Calculated properties

| crystal | space group | system | method | remark | result |
|---|---|---|---|---|---|
| Σ3 (112) symmetric tilt grain boundary about the [1-10] axis in CsCl-type RuAl, with Ni substituting for Al | - | 1.15 solute atoms per nm² | r2SCAN meta-GGA | a lower, rearranged form isn't counted | shortest Ni–Al interatomic distance 2.52 Å; shortest Ni–Ru interatomic distance 2.53 Å; Bader charge qB of the Ni impurity -0.17 e; GB expansion along the plane normal, referenced to the clean GB -0.03 Å |
| NiAl | Pm-3m | under a constant hydrostatic pressure of 8 GPa, in shear on (110) along [001], other stresses relaxed, stress and strain counted from the hydrostatic state | r2SCAN meta-GGA | past the first instability in r2SCAN | minimum Ni–Al distance at maximum stress among atoms that are neighbors in the unstrained crystal 2.31 Å; length of the longest original Ni–Al bond at the stress maximum 2.83 Å; shortest Ni–Ni bond length at peak stress among bonds present in the unstrained crystal 2.69 Å; length of the longest original Ni–Ni bond at the stress maximum 2.98 Å; shortest Al–Al bond length at peak stress among bonds present in the unstrained crystal 2.69 Å; length of the longest original Al–Al bond at the stress maximum 2.98 Å |